DFT results

r2SCAN predicts that TiPtPd<sub>2</sub> in #123 has a lattice constant a of 3.873 Å, a lattice constant c of 3.959 Å, a density of 12.75 g/cm³, a mean distance to the nearest neighbour of 2.738 Å and a mean distance from Ti to its 12 nearest neighbours of 2.759 Å.
r2SCAN gives substitutional Ni on the Ti site in C54 TiSi<sub>2</sub> in #70 (1/12 substitution) a lattice constant a of 4.742 Å, a lattice constant b of 8.212 Å, a lattice constant c of 8.515 Å, a mean distance from the doped site to its 10 nearest neighbours of 2.668 Å and a change in volume per atom of -0.997 %.
r2SCAN gives TiTa in P4/mmm a lattice constant a of 4.660 Å and a lattice constant c of 6.470 Å.
r2SCAN predicts that Ti substituting for Y in Y4SiSb2 in I-42d (1 in 16) has a lattice constant a of 8.952 Å, a lattice constant c of 9.223 Å, a mean distance from the doped site to its 9 nearest neighbours of 3.202 Å and a change in volume per atom of -1.053 %.
r2SCAN predicts that substitutional Rb on the Ba site (12-fold site) in Ba<sub>2</sub>CaAu in #160 (doped with 12.5% rubidium) has a lattice constant a of 4.551 Å, a lattice constant c of 32.74 Å, a mean distance from the doped site to its 12 nearest neighbours of 4.589 Å and a change in volume per atom of 2.150 %.
PBEsol predicts that substitutional Ge on the Si site (next to 3 Fe and 6 Ti) in TiFeSi in #189 (1/9 substitution) has a lattice constant a of 6.351 Å, a lattice constant c of 3.269 Å, a mean distance from the doped site to its 9 nearest neighbours of 2.516 Å and a change in volume per atom of 0.558 %.
r2SCAN predicts that CoPdGe2Si2 in R3m has a lattice constant a of 3.951 Å, a lattice constant c of 20.16 Å, a density of 6.704 g/cm³, a mean distance to the nearest neighbour of 2.377 Å and a shortest distance between two atoms of 2.315 Å.
r2SCAN predicts that substitutional Pt on the Ir site in CoIrSi<sub>4</sub> in #123 (1/4 substitution) has a lattice constant a of 3.809 Å, a lattice constant c of 5.734 Å, a mean distance from the doped site to its 8 nearest neighbours of 2.489 Å and a change in volume per atom of 0.518 %.